Ta3W2Ru3 (Imm2) by DFT-PBEsol => volume 16 Å³/atom